YCu2ZnGa in #44
functional: DFT (r2SCAN)
average Bader volume per Y atom: 15.9 Å^3
average Bader volume per Cu atom: 16.6 Å^3
average Bader volume per Zn atom: 16.0 Å^3
average Bader volume per Ga atom: 18.9 Å^3

TiCu4Al in #65
functional: DFT (r2SCAN)
average Bader volume per Ti atom: 9.9 Å^3
average Bader volume per Cu atom: 14.6 Å^3
average Bader volume per Al atom: 7.8 Å^3

SmAg2In in #225
functional: DFT (r2SCAN)
average Bader volume per Sm atom: 18.6 Å^3
average Bader volume per Ag atom: 22.5 Å^3
average Bader volume per In atom: 23.1 Å^3

CeRh2P2 in #129
functional: DFT (r2SCAN)
average Bader volume per Ce atom: 18.6 Å^3
average Bader volume per Rh atom: 16.5 Å^3
average Bader volume per P atom: 15.3 Å^3

SnMo6S8 in R-3
functional: DFT (r2SCAN)
average Bader volume per Sn atom: 22.4 Å^3
average Bader volume per Mo atom: 13.2 Å^3
average Bader volume per S atom: 22.7 Å^3

Au4Zn3 in I4/mmm
functional: DFT (r2SCAN)
average Bader volume per Au atom: 19.6 Å^3
average Bader volume per Zn atom: 11.8 Å^3

Tl2MoO2F4 in #40
functional: DFT (r2SCAN)
average Bader volume per Tl atom: 27.6 Å^3
average Bader volume per Mo atom: 8.7 Å^3
average Bader volume per O atom: 15.7 Å^3
average Bader volume per F atom: 14.0 Å^3

Bi3TiNbO9 in #4
functional: DFT (r2SCAN)
average Bader volume per Bi atom: 17.9 Å^3
average Bader volume per Ti atom: 7.1 Å^3
average Bader volume per Nb atom: 9.2 Å^3
average Bader volume per O atom: 13.0 Å^3

K2ZrF6 in #15
functional: DFT (r2SCAN)
average Bader volume per K atom: 18.1 Å^3
average Bader volume per Zr atom: 9.3 Å^3
average Bader volume per F atom: 14.0 Å^3

BiFeO3 in #15
functional: r2SCAN+U
average Bader volume per Bi atom: 17.8 Å^3
average Bader volume per Fe atom: 7.6 Å^3
average Bader volume per O atom: 12.2 Å^3

ScZr2Al in Cmcm
functional: DFT (r2SCAN)
average Bader volume per Sc atom: 13.1 Å^3
average Bader volume per Zr atom: 22.4 Å^3
average Bader volume per Al atom: 26.6 Å^3

Sc4PtSnO in Cmcm
functional: DFT (r2SCAN)
average Bader volume per Sc atom: 11.6 Å^3
average Bader volume per Pt atom: 36.9 Å^3
average Bader volume per Sn atom: 37.8 Å^3
average Bader volume per O atom: 12.1 Å^3

Pt2RhGa in #123
functional: DFT (r2SCAN)
average Bader volume per Pt atom: 16.6 Å^3
average Bader volume per Rh atom: 14.5 Å^3
average Bader volume per Ga atom: 10.4 Å^3

EuYAl6(BO3)8 in #5
functional: DFT (r2SCAN)
average Bader volume per Eu atom: 14.6 Å^3
average Bader volume per Y atom: 12.3 Å^3
average Bader volume per Al atom: 3.2 Å^3
average Bader volume per B atom: 1.4 Å^3
average Bader volume per O atom: 12.7 Å^3

BaNi2SnSb in #129
functional: DFT (r2SCAN)
average Bader volume per Ba atom: 24.7 Å^3
average Bader volume per Ni atom: 16.8 Å^3
average Bader volume per Sn atom: 24.0 Å^3
average Bader volume per Sb atom: 27.1 Å^3

LiTlSnBr6 in #163
functional: r2SCAN+rVV10
average Bader volume per Li atom: 3.8 Å^3
average Bader volume per Tl atom: 32.5 Å^3
average Bader volume per Sn atom: 14.8 Å^3
average Bader volume per Br atom: 39.0 Å^3

KTl2VO4 in #31
functional: r2SCAN+rVV10
average Bader volume per K atom: 19.8 Å^3
average Bader volume per Tl atom: 33.2 Å^3
average Bader volume per V atom: 7.7 Å^3
average Bader volume per O atom: 17.0 Å^3

BaDy2NiO5 in Immm
functional: r2SCAN+U
average Bader volume per Ba atom: 22.9 Å^3
average Bader volume per Dy atom: 13.3 Å^3
average Bader volume per Ni atom: 8.5 Å^3
average Bader volume per O atom: 13.0 Å^3

Y2Ni2Se in #166
functional: DFT (r2SCAN)
average Bader volume per Y atom: 15.7 Å^3
average Bader volume per Ni atom: 18.9 Å^3
average Bader volume per Se atom: 32.1 Å^3

BaRuRhGe2 in #119
functional: DFT (r2SCAN)
average Bader volume per Ba atom: 25.7 Å^3
average Bader volume per Ru atom: 19.9 Å^3
average Bader volume per Rh atom: 20.0 Å^3
average Bader volume per Ge atom: 20.1 Å^3

Sc2RhIn8 in #123
functional: DFT (r2SCAN)
average Bader volume per Sc atom: 13.2 Å^3
average Bader volume per Rh atom: 21.0 Å^3
average Bader volume per In atom: 24.5 Å^3

CaGeSeO6 in #163
functional: DFT (r2SCAN)
average Bader volume per Ca atom: 12.2 Å^3
average Bader volume per Ge atom: 6.1 Å^3
average Bader volume per Se atom: 6.2 Å^3
average Bader volume per O atom: 13.3 Å^3

Rb2AcNpO6 in Fm-3m
functional: DFT (r2SCAN)
average Bader volume per Rb atom: 24.6 Å^3
average Bader volume per Ac atom: 21.8 Å^3
average Bader volume per Np atom: 13.1 Å^3
average Bader volume per O atom: 16.2 Å^3

LaYPd4Ga2 in Pmc21
functional: DFT (r2SCAN)
average Bader volume per La atom: 21.1 Å^3
average Bader volume per Y atom: 15.6 Å^3
average Bader volume per Pd atom: 21.3 Å^3
average Bader volume per Ga atom: 15.1 Å^3

P2N7H12Cl in #2
functional: r2SCAN+rVV10
average Bader volume per P atom: 3.4 Å^3
average Bader volume per N atom: 17.6 Å^3
average Bader volume per H atom: 3.3 Å^3
average Bader volume per Cl atom: 33.1 Å^3

FePt in #141
functional: DFT (r2SCAN)
average Bader volume per Fe atom: 10.2 Å^3
average Bader volume per Pt atom: 17.8 Å^3

Ca2Ir2In3 in C2/m
functional: DFT (r2SCAN)
average Bader volume per Ca atom: 14.2 Å^3
average Bader volume per Ir atom: 28.8 Å^3
average Bader volume per In atom: 23.3 Å^3

Mn in #229
functional: DFT (r2SCAN)
average Bader volume per Mn atom: 14.9 Å^3

Sr4Hf3IrO12 in #2
functional: DFT (r2SCAN)
average Bader volume per Sr atom: 16.1 Å^3
average Bader volume per Hf atom: 9.7 Å^3
average Bader volume per Ir atom: 12.1 Å^3
average Bader volume per O atom: 13.4 Å^3

Ca4SiP4 in #137
functional: DFT (r2SCAN)
average Bader volume per Ca atom: 14.2 Å^3
average Bader volume per Si atom: 8.6 Å^3
average Bader volume per P atom: 35.7 Å^3

Co5Zn2SiB2 in #127
functional: DFT (r2SCAN)
average Bader volume per Co atom: 10.6 Å^3
average Bader volume per Zn atom: 10.1 Å^3
average Bader volume per Si atom: 10.6 Å^3
average Bader volume per B atom: 7.1 Å^3

C7H13O8N in #1
functional: r2SCAN+rVV10
average Bader volume per C atom: 6.3 Å^3
average Bader volume per H atom: 4.1 Å^3
average Bader volume per O atom: 16.4 Å^3
average Bader volume per N atom: 10.0 Å^3